Computed values

SrSn3S4 (Pm), N atom occupying a S lattice site (N_S), site 1b at 0.82 0.5 0.46 / r²SCAN+rVV10 with HSE06 band edges / (0/−1) thermodynamic transition level above the valence band edge: 0.01 eV / (0/−1) thermodynamic transition level below the conduction band edge: 1.08 eV
h-BN, vacancy-Mg pair (Vac_B–Mg_B) / r2SCAN meta-GGA (remark: Mg_B–v_B(-2) may not be converged; Mg_B–v_B(-3) may not be converged; Mg_B–v_B can rearrange into a lower defect) / (−2/−3) thermodynamic transition level above the valence band edge: 4.13 eV
Ba6Te3SeS2 (C2/m), Te vacancy defect (Vac_Te), site 2a at 0 0 0 / DD-RSH-CAM (remark: further charges may be stable) / (+2/+1) thermodynamic transition level above the valence band edge: 1.82 eV / (+2/+1) thermodynamic transition level below the conduction band edge: 1.05 eV
BS2 (P2_1/c), P atom occupying a S lattice site (P_S), site 4e at 0.39 0.74 0.78 / HSE06 hybrid DFT / (+1/0) thermodynamic transition level above the valence band edge: 0.50 eV / (+1/0) thermodynamic transition level below the conduction band edge: 2.77 eV / (0/−1) thermodynamic transition level above the valence band edge: 2.07 eV / (0/−1) thermodynamic transition level below the conduction band edge: 1.20 eV
double perovskite Ba2MgWO6 (Fm-3m), Ba vacancy / HSE06 hybrid DFT (remark: further charges may be stable) / (+2/−2) thermodynamic transition level above the valence band edge: 0.89 eV / (+2/−2) thermodynamic transition level below the conduction band edge: 3.43 eV
CuGa2AsS2 (I-4m2), F on S's site / r²SCAN with HSE06 band edges (remark: further charges may be stable) / (+1/−1) thermodynamic transition level above the valence band edge: 0.91 eV / (+1/−1) thermodynamic transition level below the conduction band edge: 0.25 eV
BiIrSe (P2_13), Cl atom occupying a Se lattice site (Cl_Se) / HSE06 hybrid DFT (remark: further charges may be stable) / (+1/0) thermodynamic transition level above the valence band edge: 1.18 eV / (+1/0) thermodynamic transition level below the conduction band edge: 0.00 eV
SrNH (Pnma), S atom occupying a N lattice site (S_N) / r²SCAN with HSE06 band edges (remark: further charges may be stable) / (+1/−1) thermodynamic transition level above the valence band edge: 2.52 eV / (+1/−1) thermodynamic transition level below the conduction band edge: 0.65 eV
K3Al2As3 (P2_1/m), Pr atom occupying a K lattice site (Pr_K), site 2e at 0.03 0.25 0.15 / HSE06 hybrid DFT (remark: 4f levels left out) / (+2/+1) thermodynamic transition level above the valence band edge: 1.23 eV / (+2/+1) thermodynamic transition level below the conduction band edge: 0.86 eV / (+1/0) thermodynamic transition level above the valence band edge: 1.69 eV / (+1/0) thermodynamic transition level below the conduction band edge: 0.40 eV
KNaNdTaO5 (P4/nmm), K vacancy defect (Vac_K) / HSE06 hybrid DFT (remark: further charges may be stable; 4f levels left out) / (0/−1) thermodynamic transition level above the valence band edge: 0.68 eV / (0/−1) thermodynamic transition level below the conduction band edge: 4.29 eV
alpha-quartz SiO2, C atom occupying a Si lattice site (C_Si) / HSE06 hybrid DFT (remark: some electrons of C_Si(-2) may be the host's own; the host may rearrange around C_Si(-2)) / (0/−2) thermodynamic transition level above the valence band edge: 7.62 eV / (0/−2) thermodynamic transition level below the conduction band edge: 0.16 eV
corundum (Al2O3), N-N pair (N_O–N_O) / PBE0 (remark: N_O–N_O(+4) may not be converged; the host may rearrange around N_O–N_O(+3); the host may rearrange around N_O–N_O(+4)) / (+4/+3) thermodynamic transition level above the valence band edge: 1.01 eV